DFT results

Crystal, Space group, System, Method, Remark, Volume [Å³/atom]
CoMoNbRu, F-43m, "ε_[111] = +2.4%, uniaxial", r²SCAN, doubtful, 14.9